1. aqueous cleavage of the Sn-O bond of Sn(OH)3-OSi(OH)3 (a cluster model of a silicate of Sn) by water, pure-water hydrolysis, 3 explicit water molecules added: ωB97M-V/SMD//B3LYP-D4 (remark: this method missed its lab check; no saddle was found, so a constrained structure stands in for it; includes the metal's uptake of water; the metal may hold too few waters; forms with a further bridge, which can be much lower, were left out) activation free energy ΔG‡ for breaking the Sn-O bond at 25 °C (referenced to infinitely separated reactants) 1.0 kJ mol⁻¹
2. breaking of the Si–Cl bond in SiH3-Cl by aqueous OH⁻, direct reaction in 1 M etchant without forming an adduct, 3 extra explicit solvent waters: DLPNO-CCSD(T)/CBS//B3LYP-D4 plus ωB97M-V/SMD solvation (remark: this method missed its lab check; no saddle was found, so a constrained structure stands in for it; in ωB97M-V/SMD it lies below a neighboring minimum, so is no barrier from that side) relative free energy of the TS (Si-O formation, Si-Cl cleavage and H transfer, separated reactants = 0, 25 °C) 31.7 kJ mol⁻¹
3. oxidation of the Ge–H bond in the SiGe cluster model GeH2(SiH3)–H by H2O2 in aqueous solution, 3 extra explicit waters, c(etchant) = 1 mol/L, oxidation in one step: ωB97M-V/SMD//B3LYP-D4 (remark: this method missed its lab check; probably too high, as this functional overestimates saddles with a long O-O bond) ΔG‡ vs separated reactants (Ge–O and H–O formation, Ge–H and O–O cleavage, transfer of 4 H, 25 °C) 168.8 kJ mol⁻¹
4. aqueous cleavage of the Si-O bond of Si(CH3)2(OSi(CH3)3)-OSi(CH3)3 by acid hydrolysis with H3O⁺, direct reaction in 1 M etchant without forming an adduct, 3 extra explicit solvent waters: ωB97M-V/SMD//B3LYP-D4 (remark: this method missed its lab check; the vibrations don't confirm a saddle; probably too high, as the hydronium must stay beside the bond) Gibbs energy of the transition state relative to the separated reactants (Si-O forms, Si-O breaks and H transfer, 25 °C) 87.5 kJ/mol
5. aqueous oxidation of the Si-H bond of Si-H at a corner of a ten-atom cage cut from silicon and capped with H, as on a (111) face (a cluster model of silicon) by peracetic acid, 3 extra explicit waters, c(etchant) = 1 mol/L, oxidation in one step: ωB97M-V/SMD//B3LYP-D4 (remark: this method missed its lab check; probably too high, as this functional overestimates saddles with a long O-O bond) ΔG‡ vs separated reactants (Si–O and H–O formation, Si–H and O–O cleavage, transfer of 4 H, 25 °C) 138.6 kJ mol⁻¹
6. the aqueous cleavage of the Mo-O bond of MoO2(OH)-OMoO2OH (a cluster model of MoO3) by acid hydrolysis with H3O⁺, 3 further explicit waters, etchant at 1 mol/L, hydrolysis: PBE0-D3(BJ)/SMD//B3LYP-D4 (remark: this method missed its lab check; in ωB97M-V/SMD it lies below a neighboring minimum, so is no barrier from that side; probably too high, as the hydronium must stay beside the bond; includes the metal's uptake of water; the metal may hold too few waters; forms with a further bridge, which can be much lower, were left out) activation free energy ΔG‡ for breaking the Mo-O bond at 25 °C (referenced to infinitely separated reactants) 48.6 kJ mol⁻¹
7. aqueous cleavage of the Sn-O bond of Sn(CH3)(OH)2-OSn(OH)2CH3 (a cluster model of a tin-oxo resist) by OH⁻, 3 extra explicit H2O, [etchant] = 1 M, hydrolysis pathway: LC-ωPBE-D3(BJ)/SMD//B3LYP-D4 (remark: this method missed its lab check; no saddle was found, so a constrained structure stands in for it; includes the metal's uptake of water; the metal may hold too few waters; forms with a further bridge, which can be much lower, were left out) activation free energy ΔG‡ for breaking the Sn-O bond at 25 °C (referenced to infinitely separated reactants) -21.8 kJ mol⁻¹
8. aqueous oxidation of the Ge-H bond of GeH(GeH3)2-H (a cluster model of germanium) by peracetic acid with HF, one-step oxidation by 1 molar preassociated etchant with 3 added explicit waters: ωB97M-V/SMD//B3LYP-D4 (remark: this method missed its lab check; probably too high, as this functional overestimates saddles with a long O-O bond) relative free energy of the TS (Ge-H and O-O cleavage with Ge-O and H-O formation, separated reactants = 0, 25 °C) 123.4 kJ mol⁻¹
9. the aqueous cleavage of the Si-O bond of Si(CH3)2(OH)-OSi(OH)3 (a cluster model of a low-k organosilicate) by H3PO4, 3 further explicit waters, etchant at 1 mol/L, direct path with no adduct: ωB97M-V/C-PCM//B3LYP-D4 (remark: this method missed its lab check) ΔG‡ relative to separated reactants (Si-O forming, Si-O breaking, 2 H transfers, 25 °C) 95.6 kJ mol⁻¹, relative Gibbs energy of the post-reaction complex (25 °C, separated reactants as zero) 12.5 kJ mol⁻¹
10. oxidative attack of CH3C(O)OOH on the Ge–H bond of the SiGe model cluster GeH2(SiH3)-H in aqueous solution, 3 extra explicit waters, c(etchant) = 1 mol/L, oxidation in one step: ωB97M-V/C-PCM//B3LYP-D4 (remark: this method missed its lab check; probably too high, as this functional overestimates saddles with a long O-O bond) relative free energy of the TS (Ge-H and O-O cleavage with Ge-O and H-O formation, separated reactants = 0, 25 °C) 140.7 kJ mol⁻¹
11. Si-F acid hydrolysis of Si(SiH3)3-F with H3O⁺ (halogen-etched Si cluster model, aqueous), direct reaction in 1 M etchant without forming an adduct, 3 extra explicit solvent waters: ωB97M-V/SMD//B3LYP-D4 (remark: this method missed its lab check; no saddle was found, so a constrained structure stands in for it; a structure keeps a stray imaginary mode; probably too high, as the hydronium must stay beside the bond) relative Gibbs energy of the TS at 25 °C (Si-O formation, Si-F cleavage and 2 H transfers, separated reactants = 0) 91.2 kJ mol⁻¹
12. the aqueous cleavage of the Ge-Te bond of GeH2(OH)-TeGeH3 (a cluster model of GeTe) by HBr, 3 further explicit waters, etchant at 1 mol/L, its parts already together, direct path with no adduct: LC-ωPBE-D3(BJ)/SMD//B3LYP-D4 (remark: this method missed its lab check; the vibrations don't confirm a saddle) free-energy barrier from the separated reactants for Ge–Br bond formation and Ge–Te bond cleavage at 25 °C 62.2 kJ mol⁻¹
13. HO2⁻ oxidation of the germanium–hydrogen bond of GeH(GeH3)2-H, a cluster representing germanium, in aqueous medium, 2 extra explicit waters, c(etchant) = 1 mol/L, oxidation in one step: ωB97M-V/C-PCM//B3LYP-D4 (remark: this method missed its lab check; probably too high, as this functional overestimates saddles with a long O-O bond) relative free energy of the TS (Ge-H and O-O cleavage with Ge-O and H-O formation, separated reactants = 0, 25 °C) 146.5 kJ mol⁻¹
14. aqueous Ge(SiH3)2(OH)-SiH3 + HF2⁻ reaction (Ge–Si cleavage, SiGe cluster model), direct reaction in 1 M etchant without forming an adduct, 3 extra explicit solvent waters: LC-ωPBE-D3(BJ)/SMD//B3LYP-D4 (remark: this method missed its lab check; a structure keeps a stray imaginary mode) relative Gibbs energy of the TS at 25 °C (Ge-F formation, Ge-Si cleavage and 2 H transfers, separated reactants = 0) 163.2 kJ mol⁻¹
15. aqueous Ge–H oxidation reaction between CH3C(O)OOH and the Ge(GeH3)F2-H cluster model of Ge, 3 extra explicit waters, c(etchant) = 1 mol/L, oxidation in one step: ωB97M-V/SMD//B3LYP-D4 (remark: this method missed its lab check; probably too high, as this functional overestimates saddles with a long O-O bond) Gibbs energy of the transition state relative to the separated reactants (2 Ge-O bonds form, H-O forms, Ge-H breaks, O-O breaks and 2 H transfers, 25 °C) 138.7 kJ/mol